Computed values

With r2SCAN+rVV10, we obtain for the reaction O-H* + Ir(MeCp)(chd) → O-Ir(chd)* + MeCpH (Ir(MeCp)(chd) = (1,3-cyclohexadiene)(methylcyclopentadienyl)iridium) on methylated amorphous SiO2 (a model of SiOCH), with 2.8 Si-CH3 and 1.4 OH per nm² (1.45 nm² cell) (remark: not checked against measurements; one patch of a glass that a learned potential made; the slab may have a lower form) a ΔEr for forming the adsorbed products from the non-interacting reactants of 0.02 eV, a ΔE, separated reactants → separated products of 1.38 eV, a net reaction energy with reactants and products at infinite separation and the surface annealed of 1.20 eV and an E_des of the gaseous product of 1.37 eV.